* hexagonal LiZnSb (P63mc): HSE06 static permittivity 26.7